First-principles data

CaIr2SiAs (space group #129)
functional: r2SCAN meta-GGA
volume-specific absorption cross-section σ_abs/V of a small sphere in H₂O (400–700 nm): 18 μm²/μm³
volume-specific absorption cross-section σ_abs/V of a small sphere in H₂O (700–1350 nm): 6.4 μm²/μm³

holmium palladium arsenide HoPdAs (space group #62)
functional: r2SCAN meta-GGA
elastic modulus c44: 58.8 GPa
elastic modulus c55: 51.2 GPa
elastic modulus c66: 69.3 GPa

cesium plutonium fluoride CsPu2F7 (space group #65)
functional: r2SCAN shifted to the HSE06 gap
direct optical absorption onset E_onset at 1 μm⁻¹: 4.07 eV
calculated absorption threshold measured from the band-gap energy: 0.19 eV
direct optical absorption onset E_onset at 10 μm⁻¹: 6.86 eV
589 nm absorption coefficient due to k-conserving transitions: 0.00 per μm
ideal PCE at 0.5 μm absorber thickness (direct transitions only): 0.0 %

strontium cobalt technetium oxide Sr2CoTcO6 (space group #2)
functional: r2SCAN+U
energy above the convex hull: 0.0 meV per atom
volumetric mass density: 5.83 g/cc

calcium manganese ruthenium oxide Ca2MnRuO6 (space group #14)
functional: r2SCAN+U
volumetric mass density: 4.96 g/cc

Zr-Fe-Cu compound Zr6FeCu (space group #139)
functional: r2SCAN meta-GGA
Drude plasma frequency: 3.31 eV
rms band velocity at the Fermi level: 3.47 ×10⁵ m/s
ρλ: 16.6 ×10⁻¹⁶ Ω m²
min. plasma freq.: 2.56 eV
maximum plasma frequency: 3.63 eV
figure of merit ρλ along the optimal transport axis: 13.9 ×10⁻¹⁶ Ω m²

Ce-Os compound Ce3Os (space group #62)
functional: r2SCAN meta-GGA
closest Ce–Os contact distance: 2.56 angstrom

potassium copper vanadium telluride K2CuVTe4 (space group #70)
functional: r2SCAN+rVV10
energy above the convex hull: 21 meV per atom
crystal binding energy relative to isolated atoms: 3.31 eV atom⁻¹
volumetric mass density: 4.49 g/cc
ΔEf with SOC: -0.692 eV atom⁻¹

cerium rhodium selenide CeRhSe3 (space group #62)
functional: r2SCAN meta-GGA
energy above the convex hull: 0.0 meV per atom
crystal binding energy relative to isolated atoms: 4.77 eV atom⁻¹
volumetric mass density: 7.28 g/cc

potassium iron(II) fluoride (space group #65)
functional: r2SCAN+U
mean Fe spin magnetic moment including the spin polarization it induces: 4 μB

Gd-Pt-In compound Gd3Pt2In3 (space group #189), 155Gd nuclear gamma resonance (NGR) spectrum
functional: r2SCAN meta-GGA
Gd Mössbauer isomer shift with respect to a source in SmPd3: 0.35 mm/s
Gd quadrupole coupling constant: 5.18 mm/s
principal component of the electric field gradient at the gadolinium site: 11.8 ×10²¹ V/m²
EFG asymmetry (Gd): 0.14

Ba6Sb2AsS (space group #14)
functional: r2SCAN+rVV10
magnetization: 0.028 T
P(EF): 96 %

manganese cobalt silicide Mn3Co8Si5 (space group #221)
functional: r2SCAN meta-GGA
remark: metallic, and in good metals electrons carry most of the heat
bulk modulus divided by modulus of rigidity: 1.87
longitudinal sound velocity vL: 7.40 km/s
S-wave velocity VS: 4.14 km/s
mean sound velocity vm: 4.60 km/s
Debye temperature (ΘD): 620 K
glass limit of κ_lat: 1.8 W m⁻¹ K⁻¹

barium tetrachloroaluminate (space group #13)
functional: r2SCAN+rVV10
elastic modulus c11: 12.3 GPa
elastic modulus c12: 11.2 GPa
elastic modulus c13: 9.7 GPa
elastic modulus c22: 19.7 GPa
elastic modulus c23: 9.3 GPa
elastic modulus c33: 19.0 GPa

Y-Fe-Al compound YFeAl3 (space group #62)
functional: r2SCAN meta-GGA
yttrium 4d density of states at the Fermi energy per eV per yttrium atom: 0.51
iron 3d density of states at the Fermi energy per eV per iron atom: 0.66
aluminum 3p density of states at the Fermi energy per eV per aluminum atom: 0.17

scandium zirconium fluoride Sc2ZrF11 (space group #72)
functional: r2SCAN meta-GGA
Bader volume averaged over Sc sites: 8.1 Å^3
Bader volume averaged over Zr sites: 9.3 Å^3
Bader volume averaged over F sites: 13.8 Å^3

Ir-Zn-Ga compound IrZn4Ga (space group #15)
functional: r2SCAN meta-GGA
imaginary part of the interband dielectric function at 0.5 eV: 41
imaginary part of the interband dielectric function at 0.75 eV: 44
imaginary part of the interband dielectric function at 1 eV: 36
imaginary part of the interband dielectric function at 1.25 eV: 31
imaginary part of the interband dielectric function at 1.5 eV: 31
imaginary part of the interband dielectric function at 2 eV: 29

Mg2RhHg2 (space group I4/mmm)
functional: r2SCAN meta-GGA
Bader volume averaged over Mg sites: 5.9 Å^3
Bader volume averaged over Rh sites: 28.7 Å^3
Bader volume averaged over Hg sites: 26.8 Å^3

C12H9Cl5FeN3P3 (space group P21/m)
functional: r2SCAN+rVV10 shifted to the HSE06 gap
static refractive index n(0): 1.79
optical permittivity ε_opt: 3.21
real part of the complex refractive index at 589 nm: 1.83
zero-frequency electronic birefringence Δn(0): 0.159
589 nm birefringence: 0.198
Abbe's number: 26

Ag2GeTe3 (space group #9)
functional: HSE06 hybrid DFT
calculated minimum direct band gap: 0.49 eV
calculated electronic band gap Eg with SOC included: 0.27 eV
calculated direct band gap with SOC: 0.27 eV
measured: Ag2GeTe3 (phase not stated): band gap 0.25 eV (existence of the compound disputed)

La4PtPTe2 (space group #10)
functional: r2SCAN+rVV10
electronic DOS at the Fermi energy: 0.75 per eV per atom

La-Pt-Zn compound La2Pt5Zn5 (space group #47)
functional: r2SCAN meta-GGA
La 5d PDOS per atom integrated over occupied states: 2.3
band center ε_5d − EF of occupied La states: -2.95 eV
La 4f PDOS per atom integrated over occupied states: 0.2
band center ε_4f − EF of occupied La states: -2.46 eV
Pt 5d PDOS per atom integrated over occupied states: 9.2
band center ε_5d − EF of occupied Pt states: -3.28 eV

NiSeO4·H2O (space group #15)
functional: HSE06 hybrid DFT
calculated bandgap energy: 5.1 eV

HgPaF6 (space group Fm-3m)
functional: r2SCAN meta-GGA
ΔHf: -3.2 eV atom⁻¹

Sr2Mn3Sb2O2 (space group #139)
functional: r2SCAN meta-GGA
magnetic moment: 0.0 Bohr magnetons per atom

cesium aluminum telluride CsAlTe3 (space group #14)
functional: HSE06 hybrid DFT
calculated minimum direct band gap: 2.23 eV
calculated electronic band gap Eg with SOC included: 1.99 eV
calculated direct band gap with SOC: 2.15 eV

Mg-Ta-Ir compound Mg5TaIr6 (space group #71)
functional: r2SCAN meta-GGA
real relative permittivity (n² − k²) at 633 nm: -0.36
imaginary part of the dielectric function at 633 nm: 19

Sr3NF3 (space group #221)
functional: HSE06 hybrid DFT
calculated bandgap energy: 2.3 eV

magnesium oxalate (space group #14)
functional: r2SCAN meta-GGA
ΔHf: -1.8 eV atom⁻¹
measured: MgC2O4 (phase not stated): formation enthalpy -1269 kJ/mol, or -1.8789 eV/atom (298 K)

K2Hf(BO3)2 (space group #166)
functional: r2SCAN meta-GGA
mean atoms-in-molecules (AIM) charge on K: 0.86 e
mean atoms-in-molecules (AIM) charge on Hf: 2.79 e
mean atoms-in-molecules (AIM) charge on B: 2.42 e
mean atoms-in-molecules (AIM) charge on O: -1.56 e

CeNF (space group #129)
functional: r2SCAN meta-GGA
Ce 5d PDOS per atom integrated over occupied states: 1.6
VBM-referenced center of mass of the occupied Ce 5d partial DOS: -3.34 eV
Ce 4f PDOS per atom integrated over occupied states: 0.9
VBM-referenced center of mass of the occupied Ce 4f partial DOS: -1.11 eV
N 2p PDOS per atom integrated over occupied states: 3.7
VBM-referenced center of mass of the occupied N 2p partial DOS: -1.52 eV

sodium nickel oxide NaNi3O6 (space group #12)
functional: r2SCAN+U
electron effective mass at 5° from the a axis: 1.6 m_0
electron m* (∥ b): 2.4 m_0
electron effective mass in a direction tilted 5 degrees from the perpendicular to the ab plane: 3.7 m_0